At the LAK + Landauer transport level, the N-doped Σ5 (310)[001] symmetric tilt grain boundary in bcc W (interstitial, 3.15 solute atoms/nm²) (remark: the same calculation in r2SCAN missed its lab check on pure metals' clean boundaries; the solute changed the boundary's structure; may not be converged) shows a specific resistance added to the clean boundary's of 0.080 fΩ m², a specific resistance of 1.37 fΩ m², a mean electron reflection probability of 51.2 % and a Landauer conductance per area of 0.3738 ×10¹⁵ S/m².

At the LAK + Landauer transport level, nitrogen at a Σ3 (112)[1-10] symmetrical tilt grain boundary in face-centered cubic iridium (interstitial, 1.38 solute atoms/nm²) (remark: the same calculation in r2SCAN missed its lab check on pure metals' clean boundaries; may not be converged) shows a specific resistance added to the clean boundary's of -0.068 fΩ m², a specific resistance of 0.535 fΩ m², a mean electron reflection probability of 51.2 % and a Landauer conductance per area of 0.9567 ×10¹⁵ S/m².